First-principles data

compound	symmetry	case	method	remark	result	experiment
monoclinic V3GaO8	Cm, no. 8	-2.4% strain applied along the [010] axis	DFT (r2SCAN)	-	wavenumber of the lowest-lying optical phonon at the Brillouin zone centre (negative if imaginary) 38.09 cm-1	-
orthorhombic NbMoAgAl5	Pmm2, no. 25	-	MACE-MPA-0 (machine-learned potential)	-	wavenumber of the lowest-lying optical phonon at the Brillouin zone centre (negative if imaginary) 103.7 cm-1	-
orthorhombic Hg5S2Te3	Imm2, no. 44	-	DFT (r2SCAN)	-	crystal density 7.681 g cm⁻³; cell parameter a 4.465 angstrom; c-axis lattice parameter 6.285 angstrom; avg. NN distance at the Hg site (4 neighbors) 2.739 angstrom	-
triclinic ZnGaAlSeS2Te	P1, no. 1	-	PET-OMat-S+D3(BJ) (machine-learned potential)	-	bulk modulus 44 GPa	-
rhombohedral In7PAs6	R3m, no. 160	+2% strain applied along the [11-20] axis	HISS	-	theoretical energy band gap 0.80 eV	-
TaPt	P4/nmm	+3% biaxial strain in the (100) plane	WC	-	theoretical energy band gap 0.00 eV	unstrained TaPt (phase not stated): band gap 0 eV (a metal, no gap)
tetragonal Ir2PtNi	I-4m2, no. 119	+1.5% (001) biaxial strain	DFT (PBEsol)	-	density of states within about 0.2 eV of the Fermi energy 1.195 states/eV per atom; ⟨v_F⟩ 3.338 10⁵ m/s; E_strained − E_unstrained 9.159 meV atom⁻¹; average in-plane normal stress (+ tensile, − compressive) 6.937 GPa	-
TaNb2Au3	P4/mmm	-	MACE-MPA-0 (machine-learned potential)	-	formation energy -0.09 eV/atom	-
Ti2MoSi	Ama2	-	DFT (PBEsol)	without LO-TO splitting	maximum zone-center phonon frequency (no LO-TO splitting) 338 cm-1	-
triclinic Al4S4IClBr2	P1, no. 1	-	mTASK	doubtful	conduction-band effective mass 0.57 m_e	-
cubic BaCaZnMg	F-43m, no. 216	-	DFT (PBEsol)	-	atomic volume 31.0 A^3/atom	-
trigonal HfTiSnO6	P312, no. 149	under an applied pressure of 3 GPa	mTASK	-	theoretical energy band gap 3.35 eV	-